| Compound | Functional | Remark | Result |
|---|---|---|---|
| amorphous Hf45Zr37Sc18 oxide | r2SCAN+rVV10 | a learned potential made the glass | k_min(300 K) in the Cahill-Pohl model 1.0 W/m-K; high-temperature limit of the Cahill-Pohl minimum thermal conductivity 1.2 W/m-K; longitudinal sound velocity v_l 5.42 km s⁻¹; v_T 2.80 km s⁻¹ |
| amorphous 74.6SiO2·17.3ZrO2·8.1Al2O3 | r2SCAN+rVV10 | a learned potential made the glass; this method failed its lab check; its conductivities tend to be low | κ_AF(100 K) 0.439 W/m-K; κ_AF(150 K) 0.604 W/m-K; κ_AF(200 K) 0.718 W/m-K; κ_AF(250 K) 0.800 W/m-K; κ_AF(400 K) 0.947 W/m-K; κ_AF(500 K) 1.00 W/m-K |